Calculated properties

cubic TaKO3, S at the O position, 1 out of 24 by vdW-DF2 (remark: doubtful: it includes the strain energy of another functional's geometry) => substitution energy 4.44 eV
AlIn2PSbAs (Pm, #6) by DFT-PBEsol => reflectance at 589 nm 39.91 %, refractive index at 589 nm 4.136, extinction coefficient at 589 nm 1.074, refractive index at 193 nm 0.923, extinction coefficient at 193 nm 2.321